zirconium platinum sulfide (ZrPtS₄), two-dimensional crystal by DFT-PBEsol => electron affinity 5.18 eV
AsP, two-dimensional crystal, +0.75% biaxial strain in its plane by DFT-PBEsol => electron affinity 3.92 eV
AuBr₂CuO₄, two-dimensional crystal by DFT-PBE => electron affinity 5.80 eV
magnesium iodide (MgI₂), two-dimensional crystal by HSE06@PBE => electron affinity 2.33 eV
SnGeTe2, sheet by revPBE (remark: doubtful) => electron affinity 3.27 eV
As₂Se₃, two-dimensional crystal, +2.4% uniaxial strain along a shortest lattice vector, other dimensions held by DFT (LDA) => electron affinity 4.86 eV
Pt₄S₇Se, two-dimensional crystal by DFT-r2SCAN (remark: doubtful) => electron affinity 4.68 eV
Sc₂SeTe₂, two-dimensional crystal, +2% uniaxial strain in its plane, at right angles to a shortest lattice vector by DFT-PBEsol => electron affinity 4.71 eV